* α-cristobalite SiO$_2$(101) slab bearing 4.9 single silanols (≡Si-OH) per square nanometer of surface, band of the Hf-O stretch of OH bonded to Hf (mixed with the bend of OH bonded to Hf and Si; the 2nd highest in wavenumber of 3 such; one mode per cell) at the reacting site after the step O-Hf(C5H5)(OH)2* + H2O → O-Hf(OH)3* + CpH (earlier: HfCp(NMe2)3 binds at O-H and loses NMe2 as HNMe2, then H2O replaces the grafted group's NMe2 with OH, releasing HNMe2 (twice)), cell area 1.6 nm²: rev-vdW-DF2 (remark: not checked against measurements; the product may have lower forms; less sure, as it couples to atoms that were held) IR intensity per cell with the field normal to the surface 5.2 km/mol